Computed values

A Zn atom (neighbours O at 1.99, 1.99 and 2.02 Å; H at 1.73 Å; nearest metal Ga at 3.08 Å; 1.73 Å from the defect) at interstitial H (charge -1; as H on metal; nearest metals Zn at 1.7 Å, Ga at 1.8 Å, Ga at 3.0 Å, Zn at 3.3 Å and Ga at 3.3 Å) in amorphous InGaZnO4 (cooled at 3 K/ps) was studied in r2SCAN meta-GGA (remark: not checked against measurements; a learned potential made the glass; usually not the lowest form at this charge; includes a lasting rearrangement of the glass; without the cell's charged background, about 0.2 eV higher per unit of positive charge; with the core hole its sign may differ), where its initial-state contribution to the Zn 1s binding energy shift from the average over Zn atoms in the defect-free film equals 0.04 eV and its ΔEB(Zn 1s, initial state) with respect to the same site in the defect-free cell equals 0.30 eV.